Compound & Symmetry & Case & Theory & Remark & top zone-centre optical mode [1/cm] \\
\hline
TiSiC2 & P63mc & - & PET-OMAD-S (machine-learned potential) & without LO-TO splitting & 784 \\
schiavinatoite (BNbO4) & - & - & r2SCAN meta-GGA & without LO-TO splitting & 986 \\
ZnCuS2 & C2/m & - & PET-OMat-S (machine-learned potential) & without LO-TO splitting & 319 \\
MoV4N5 & R-3m & - & MACE-MPA-0 (machine-learned potential) & without LO-TO splitting & 421 \\
cubic sodium sulfide & - & under biaxial strain of -0.8% in the (001) plane & PET-OMat-S (machine-learned potential) & without LO-TO splitting & 199 \\
Al2ScN3 & P3m1 & +2% biaxial strain in (0001), no Poisson relaxation & DFT (PBEsol) & without LO-TO splitting & 736 \\
VWN2 & P4/mmm & - & SevenNet-l3i5 (machine-learned potential) & without LO-TO splitting & 477 \\
LiNbO2 & P63/mmc & +0.5% biaxial strain in the (0001) plane & DFT (PBE) & without LO-TO splitting & 680 \\
InGaSeTe & P-6m2 & - & MACE-MPA-0+D3(BJ) (machine-learned potential) & without LO-TO splitting & 259 \\
Cs3FBr2 & P-6m2 & - & DFT (PBE) & doubtful; without LO-TO splitting & 184 \\
ZrSiC2 & P3m1 & - & DFT (PBEsol) & without LO-TO splitting & 807 \\
hexagonal close-packed ruthenium & - & - & DFT-LDA & without LO-TO splitting & 277 \\